First-principles data

crystal & system & theory & remark & result \\
\hline
a-InGaZnO₄ (low density, 5.53 g/cc) & O atom (of a hydroxyl; neighbours Ga at 1.91 Å (which has 4 O), Zn at 2.01 Å (4 O), In at 2.41 Å (6 O); H at 0.996 Å; 1.0 Å from the defect) at interstitial H (charge +1; as a hydroxyl; nearest metals Zn at 2.4 Å, Ga at 2.5 Å, Ga at 2.5 Å, In at 2.6 Å and In at 3.0 Å) & LAK on r2SCAN geometries & such values missed their lab check; a learned potential made the glass & quadrupole coupling C_Q of ¹⁷O -5.31 MHz; field-gradient asymmetry η 0.61 \\
amorphous In-Ga-Zn oxide (In:Ga:Zn = 10:1:1) & O atom (bonded to 3 In and 1 Zn; 2.70 Å from the defect) at an O vacancy holding two H (charge 0; as two H on metals; the missing O was bonded to 3 In and 1 Zn; nearest metals In at 2.1 Å, In at 2.2 Å, Zn at 2.3 Å, In at 3.1 Å and In at 3.2 Å) & r²SCAN & such values missed their lab check; a learned potential made the glass & quadrupole coupling C_Q of ¹⁷O 1.80 MHz; field-gradient asymmetry η 0.32 \\
amorphous In-Zn oxide (In:Zn = 1:1) & O atom (bonded to 3 In; to 3 In and 1 Zn without the defect; 2.27 Å from the defect) at interstitial H (charge -1; as a hydroxyl; nearest metals In at 2.7 Å, In at 2.7 Å, In at 2.9 Å, In at 3.1 Å and Zn at 3.1 Å) & LAK on r2SCAN geometries & such values missed their lab check; a learned potential made the glass; it may ionize in a larger cell; metals trap two of the electrons, and in HSE06 such forms are almost never as stable as charge +1; includes a lasting rearrangement of the glass & quadrupole coupling C_Q of ¹⁷O 4.76 MHz \\
amorphous indium gallium zinc oxide with an atomic ratio of In:Ga:Zn = 1:4:1 & O atom (bonded to 2 In and 1 Ga; to 2 In and 2 Ga without the defect; 2.42 Å from the defect) at an O vacancy (charge 0; the missing O was bonded to 1 In and 2 Ga; nearest metals Ga at 1.3 Å, Ga at 1.6 Å, In at 2.2 Å, In at 3.4 Å and Ga at 3.4 Å) & r²SCAN & such values missed their lab check; a learned potential made the glass & quadrupole coupling C_Q of ¹⁷O 3.99 MHz; field-gradient asymmetry η 0.79 \\
amorphous indium gallium zinc oxide with an atomic ratio of In:Ga:Zn = 1:1:4 & O atom (bonded to 1 In, 1 Ga and 1 Zn; 3.31 Å from the defect) at an O vacancy (charge +2; the missing O was bonded to 1 In and 3 Zn; nearest metals In at 2.0 Å, Zn at 2.4 Å, Zn at 2.4 Å, Zn at 2.5 Å and Zn at 3.1 Å) & LAK on r2SCAN geometries & such values missed their lab check; a learned potential made the glass & quadrupole coupling C_Q of ¹⁷O 4.46 MHz \\
amorphous indium gallium zinc oxide with an atomic ratio of In:Ga:Zn = 1:2:1 & O atom (bonded to 2 In, 1 Ga and 1 Zn; 3.50 Å from the defect) at an O vacancy holding one H (charge +1; as H on metal; the missing O was bonded to 2 In and 1 Ga; nearest metals In at 2.0 Å, In at 2.1 Å, Ga at 3.0 Å, In at 3.3 Å and Zn at 3.3 Å) & LAK on r2SCAN geometries & such values missed their lab check; a learned potential made the glass & quadrupole coupling C_Q of ¹⁷O -1.97 MHz \\
amorphous indium gallium zinc oxide with an atomic ratio of In:Ga:Zn = 4:2:3 & O atom (bonded to 3 In and 1 Zn at 2.06 to 2.29 Å), quenched structure 5, no defects & r²SCAN & such values missed their lab check; a learned potential made the glass; the sign means little, as η is near 1 & quadrupole coupling C_Q of ¹⁷O -2.39 MHz; field-gradient asymmetry η 0.91 \\
amorphous indium gallium zinc oxide with an atomic ratio of In:Ga:Zn = 5:1:3 & O atom (bonded to 3 In and 1 Zn; 3.84 Å from the defect) at interstitial H (charge -1; as a hydroxyl; nearest metals Zn at 2.6 Å, In at 2.8 Å, In at 2.9 Å, In at 3.1 Å and In at 3.1 Å) & LAK on r2SCAN geometries & such values missed their lab check; a learned potential made the glass; metals trap two of the electrons, and in HSE06 such forms are almost never as stable as charge +1; includes a lasting rearrangement of the glass & quadrupole coupling C_Q of ¹⁷O 2.94 MHz \\
amorphous indium gallium zinc oxide with an atomic ratio of In:Ga:Zn = 2:2:1 & O atom (bonded to 1 In and 2 Ga at 1.83 to 2.27 Å), quenched structure 8, no defects & r2SCAN with semicore states & such values missed their lab check; a learned potential made the glass & quadrupole coupling C_Q of ¹⁷O 4.80 MHz \\
indium gallium oxide (amorphous, 1 In per 1 Ga) & O atom (bonded to 2 In and 2 Ga at 1.93 to 2.25 Å), quenched structure 1, no defects & LAK on r2SCAN geometries & such values missed their lab check; a learned potential made the glass & quadrupole coupling C_Q of ¹⁷O -2.90 MHz \\
amorphous indium gallium zinc oxide with an atomic ratio of In:Ga:Zn = 4:1:1 & O atom (bonded to 2 In, 1 Ga and 1 Zn; 3.50 Å from the defect) at interstitial H (charge -1; as a hydroxyl; nearest metals In at 2.5 Å, Zn at 2.6 Å, In at 2.7 Å, In at 2.7 Å and In at 3.0 Å) & r²SCAN & such values missed their lab check; a learned potential made the glass; it may ionize in a larger cell; metals trap two of the electrons, and in HSE06 such forms are almost never as stable as charge +1 & quadrupole coupling C_Q of ¹⁷O -2.13 MHz; field-gradient asymmetry η 0.34 \\
amorphous indium gallium zinc oxide with an atomic ratio of In:Ga:Zn = 1:3:6 & O atom (bonded to 1 Ga and 3 Zn; 3.02 Å from the defect) at an O vacancy holding one H (charge -1; as H on metal; the missing O was bonded to 1 In and 2 Zn; nearest metals Zn at 1.8 Å, In at 2.1 Å, Zn at 2.8 Å, Zn at 2.8 Å and Zn at 3.0 Å) & HSE06 on r2SCAN geometries & such values missed their lab check; a learned potential made the glass; it may ionize in a larger cell; metals trap two of the electrons, and in HSE06 such forms are almost never as stable as charge +1 & quadrupole coupling C_Q of ¹⁷O 0.84 MHz \\
amorphous indium gallium zinc oxide with an atomic ratio of In:Ga:Zn = 2:1:2 & O atom (bonded to 1 In and 2 Ga at 1.81 to 2.08 Å), quenched structure 3, no defects & LAK on r2SCAN geometries & such values missed their lab check; a learned potential made the glass & quadrupole coupling C_Q of ¹⁷O 4.91 MHz \\
amorphous In-Ga-Zn oxide (In:Ga:Zn = 2:1:1) & O atom (bonded to 2 In and 1 Ga at 1.86 to 2.26 Å), defect-free, quenched sample 7 & r2SCAN with semicore states & such values missed their lab check; a learned potential made the glass & quadrupole coupling C_Q of ¹⁷O 5.32 MHz \\
amorphous indium gallium zinc oxide with an atomic ratio of In:Ga:Zn = 3:1:2 & O atom (bonded to 2 In and 2 Zn; to 3 In and 1 Zn without the defect; 2.13 Å from the defect) at an O vacancy holding one H (charge +1; as H on metal; the missing O was bonded to 2 In and 2 Zn; nearest metals Zn at 1.8 Å, In at 2.1 Å, In at 2.5 Å, Zn at 2.6 Å and In at 3.1 Å) & HSE06 on r2SCAN geometries & such values missed their lab check; a learned potential made the glass; the sign means little, as η is near 1 & quadrupole coupling C_Q of ¹⁷O -2.67 MHz \\
amorphous indium gallium zinc oxide with an atomic ratio of In:Ga:Zn = 3:1:1 & O atom (bonded to 3 In; to 4 In without the defect; 3.96 Å from the defect) at interstitial H (charge -1; as a hydroxyl; nearest metals Ga at 2.3 Å, In at 2.5 Å, In at 2.5 Å, In at 2.8 Å and Ga at 2.9 Å) & LAK on r2SCAN geometries & such values missed their lab check; a learned potential made the glass; it may ionize in a larger cell; metals trap two of the electrons, and in HSE06 such forms are almost never as stable as charge +1; includes a lasting rearrangement of the glass & quadrupole coupling C_Q of ¹⁷O 3.52 MHz \\